P21/c monoclinic phase of ZrO2 with Sr dopants at 3.12% of cation sites and charge-neutralizing O vacancies at 1.56% of sites, in-plane lattice fixed to the polar phase's (001) plane at -1% biaxial strain, most stable orientation of this phase, one Zr31SrO63 special quasirandom structure
functional: r²SCAN+rVV10
mass per unit volume: 5.885 g cm⁻³
effective polar-mode frequency: 353 cm⁻¹

anion-substituted WZ Zn0.67Mg0.33O ([Se] = 8.33% of anions), zero stress, one Zn32Mg16O44Se4 special quasirandom structure (SQS)
functional: r²SCAN+rVV10
mass per unit volume: 4.890 g cm⁻³
effective polar-mode frequency perpendicular to the c-axis: 416 cm⁻¹
effective polar phonon frequency for E ∥ c: 381 cm⁻¹

tetragonal (P42/nmc) ZrO2 with Lu on 12.5% of the cation sites and Ta on 12.5% of the cation sites, stress-free, one quasi-random Zr24Lu4Ta4O64 cell
functional: r²SCAN+rVV10
mass per unit volume: 7.135 g cm⁻³
effective polar-mode frequency: 240 cm⁻¹

t-HfO2:Sc (P42/nmc) with 12.5% Sc on the cation sublattice and 3.12% charge-compensating V_O on the O sublattice, in-plane lattice fixed to the polar phase's (001) plane at +2% biaxial strain, most stable orientation of this phase, one Hf28Sc4O62 special quasirandom structure
functional: r²SCAN+rVV10
remark: the tetragonal cell is distorted, and is tetragonal only on average
mass per unit volume: 9.350 g cm⁻³
effective polar-mode frequency: 253 cm⁻¹

polar orthorhombic HfO2 (space group Pca2₁), +2% biaxial strain in the (001) plane of the film
functional: r²SCAN+rVV10
mass per unit volume: 10.265 g cm⁻³
effective polar-mode frequency: 288 cm⁻¹

monoclinic Hf0.5Zr0.5O2 (P21/c) alloyed with Ge at 9.38% of the metal sites, zero stress, one Zr15Hf14Ge3O64 special quasirandom structure (SQS)
functional: r²SCAN+rVV10
mass per unit volume: 7.705 g cm⁻³
effective polar-mode frequency: 341 cm⁻¹

monoclinic HfO2 (P21/c) alloyed with Si at 6.25% of the metal sites, in-plane lattice fixed to the polar phase's (001) plane at 0% biaxial strain, most stable orientation of this phase, one Hf30Si2O64 special quasirandom structure
functional: r²SCAN+rVV10
mass per unit volume: 9.982 g cm⁻³
effective polar-mode frequency: 352 cm⁻¹

wurtzite GaN with Mg on 16.7% of the cation sites and Ti on 16.7% of the cation sites, (0001) film at 0% biaxial strain, one quasi-random Ga32Mg8Ti8N48 cell
functional: r²SCAN+rVV10
mass per unit volume: 5.153 g cm⁻³
effective polar-mode frequency perpendicular to the c-axis: 544 cm⁻¹
effective polar phonon frequency for E ∥ c: 502 cm⁻¹

vacancy-compensated Sm-doped Pca2₁ HfO2, Sm on 12.5% of cation sites and vacancies on 3.12% of O sites, zero stress, one Hf28Sm4O62 special quasirandom structure (SQS)
functional: r²SCAN+rVV10
mass per unit volume: 9.996 g cm⁻³
effective polar-mode frequency: 287 cm⁻¹

P21/c-phase ZrO2 with an uncompensated oxygen-vacancy concentration of 1.56% of oxygen sites, sharing the in-plane lattice of the polar phase's (111) film at 0% biaxial strain, in the orientation where its own energy is lowest, Zr32O63 computational cell
functional: r²SCAN+rVV10
remark: the monoclinic phase is strongly distorted
mass per unit volume: 5.733 g cm⁻³
effective polar-mode frequency: 293 cm⁻¹

O-deficient t-Hf0.25Zr0.75O2 (P42/nmc) with 6.25% of O sites vacant and uncompensated, zero stress, one Zr24Hf8O60 special quasirandom structure (SQS)
functional: r²SCAN+rVV10
mass per unit volume: 7.165 g cm⁻³
effective polar-mode frequency: 201 cm⁻¹

Ce-doped polar orthorhombic ZrO2 (Pca2₁) with Ce on 6.25% of cation sites, (111) layer biaxially strained by -1%, one Zr30Ce2O64 quasirandom cell, no configurational averaging
functional: r²SCAN+rVV10
mass per unit volume: 6.164 g cm⁻³
effective polar-mode frequency: 304 cm⁻¹

solid C3H9B (SMILES CB(C)C), crystalline molecular solid, C2/c symmetry, primitive-cell Z = 4
functional: rev-vdW-DF2
remark: the volume may be wrong, to judge by measurements
volumetric mass density: 0.806 g cm⁻³
unique-axis cell parameter: 10.725 Å

niobium disilicide (No. 180), randomly placed Si vacancies, concentration 9% on the silicon sublattice, 5.8 per 100 sites overall
functional: PBEsol
mass per unit volume: 5.57 g cm⁻³
volume change relative to the perfect crystal with the same number of lattice sites (uncertainty at least 0.5 percentage points): -0.8 %

solid Ti(C11H19NSi)Cl2 (C11H19NSi has SMILES CC(C)(C)[N-][Si](C)(C)c1ccc[cH-]1), type: molecular crystal, space group: P-1, Z (primitive): 2, model: ordered (actual crystal disordered)
functional: rev-vdW-DF2
volumetric mass density: 1.401 g cm⁻³

P21/c HfO2 with N substituting on 3.12% of anion sites, charge-balanced by O vacancies at 1.56% site concentration, sharing the in-plane lattice of the polar phase's (001) film at +2% biaxial strain, in the orientation where its own energy is lowest, Hf32O61N2 computational cell
functional: r²SCAN+rVV10
mass per unit volume: 10.114 g cm⁻³
effective polar-mode frequency: 348 cm⁻¹